Computed values

formula & case & theory & remark & result \\
\hline
β-Si$_3$N$_4$(0001) functionalized with 6.0 NH$_2$ and 6.0 NH per square nanometer & reaction N-H* + InCl3 → N-InCl2* + HCl (first ligand exchange), 1.50 nm² supercell & r2SCAN+rVV10 & not checked against measurements & adsorption energy before reaction (negative if bound) -2.03 eV; reaction energy (from the separated reactants to the separated products) -0.18 eV; reaction energy (from the separated reactants to the separated products, at the best site found) -0.67 eV; reaction energy (from the separated reactants to the adsorbed products, before desorption) -1.23 eV; desorption energy of the gaseous product 1.05 eV \\
α-cristobalite SiO2(101) with 4.9 F per nm² & ligand transfer F* + BF2Cl → Cl* + BF3, which hands Cl to a top Si atom (originally bonded to 3 O and 1 F), 1.63 nm² cell & ωB97M-V//r2SCAN+rVV10 & not checked against measurements & adsorption energy before reaction (negative if bound) -0.30 eV; reaction energy (from the separated reactants to the separated products) -0.14 eV; reaction energy (from the separated reactants to the adsorbed products, before desorption) -0.41 eV; desorption energy of the gaseous product 0.27 eV \\
Ge(100)-(2×1), with one I on each dimer atom & etch step (*Ge)2(*GeI)GeI + HI(g) → (*Ge)2GeI2 + *GeHI (HI breaking the Ge-Ge dimer bond), 1.28 nm² cell & HSE06-D3(BJ)//r2SCAN+rVV10 & not checked against measurements & adsorption energy before reaction (negative if bound) -0.29 eV; reaction energy (from the separated reactants to the product) 0.82 eV \\